First-principles data

| formula | space group | system | functional | remark | Ea for diffusion at constant cv [eV] |
|---|---|---|---|---|---|
| tantalum disilicide (TaSi2) | No. 180 | La diffusing by the vacancy mechanism, Si-site substitutional–vacancy pair, vacancy also on the Si site | DFT-r2SCAN | this method missed its lab check | -0.09 |
| Nb4N3 | No. 139 | Zn diffusing by the vacancy mechanism, Nb-site substitutional–vacancy pair, vacancy also on the Nb site | optB86b-vdW on r2SCAN geometries | the same calculation in r2SCAN missed its lab check | 3.23 |
| titanium disilicide (TiSi2) | No. 63 | In diffusing by the vacancy mechanism, Si-site substitution plus Si vacancy, a < c < b cell convention | optB86b-vdW on r2SCAN geometries | the same calculation in r2SCAN missed its lab check | 0.50 |
| Al3Ni2 | No. 164 | Zr diffusing by the vacancy mechanism, Al-site substitutional–vacancy pair, vacancy also on the Al site | optB86b-vdW on r2SCAN geometries | the same calculation in r2SCAN missed its lab check; an upper bound | 0.42 |
| MoSi2 | I4/mmm | Mg migration by the vacancy mechanism, on Si's site, paired with a vacancy of Si | PBEsol on r2SCAN geometries | the same calculation in r2SCAN missed its lab check; may not be converged with the cell's size | 0.89 |
| TaB2 | P6/mmm | Sn migration by the vacancy mechanism, on Ta's site, paired with a vacancy of Ta | DFT-r2SCAN | this method missed its lab check; the ideal crystal is unstable in this method | 4.61 |
| vanadium aluminium carbide (V2AlC) | No. 194 | Mn diffusing by the vacancy mechanism, Al-site substitutional–vacancy pair, vacancy also on the Al site | RPBE on r2SCAN geometries | the same calculation in r2SCAN missed its lab check | 0.93 |
| Al3Ru2 | No. 139 | Sb diffusing by the vacancy mechanism, starting from an Sb_Ru–V_Ru pair, whose minimum-energy arrangement puts Sb on the Al sublattice | PBEsol on r2SCAN geometries | the same calculation in r2SCAN missed its lab check; an upper bound | 2.99 |
| hafnium(III) nitride (HfN) | No. 225 | Rh diffusing by the vacancy mechanism, Hf-site substitutional–vacancy pair, vacancy also on the Hf site | DFT-r2SCAN | this method missed its lab check | 2.88 |
| zirconium disilicide (ZrSi2) | No. 63 | Sn diffusing by the vacancy mechanism, on Si's site, paired with a Si vacancy, axes c < a < b | DFT-r2SCAN | this method missed its lab check | 1.04 |
| nickel disilicide (NiSi2) | No. 225 | In diffusing by the vacancy mechanism, Si-site substitutional–vacancy pair, vacancy also on the Si site | optB86b-vdW on r2SCAN geometries | the same calculation in r2SCAN missed its lab check; an upper bound | 1.02 |
| TiSi | Pnma | Cr migration by the vacancy mechanism, on Ti's site, paired with a vacancy of Ti, axes b < c < a | RPBE on r2SCAN geometries | the same calculation in r2SCAN missed its lab check | 2.74 |
| molybdenum monophosphide (MoP) | No. 187 | Fe diffusing by the vacancy mechanism, Mo-site substitutional–vacancy pair, vacancy also on the Mo site | RPBE on r2SCAN geometries | the same calculation in r2SCAN missed its lab check | 3.59 |
| TaTiN2 | No. 141 | Pd diffusing by the vacancy mechanism, ordered alloy, substitutional on the N site, paired with a N vacancy | optB86b-vdW on r2SCAN geometries | the same calculation in r2SCAN missed its lab check | 2.43 |
| AlTi2C | No. 194 | Cd diffusing by the vacancy mechanism, Al-site substitutional–vacancy pair, vacancy also on the Al site | DFT-r2SCAN | this method missed its lab check | 0.73 |
| niobium(III) nitride (NbN) | No. 187 | Bi diffusing by the vacancy mechanism, Nb-site substitutional–vacancy pair, vacancy also on the Nb site | PBEsol on r2SCAN geometries | the same calculation in r2SCAN missed its lab check | 2.57 |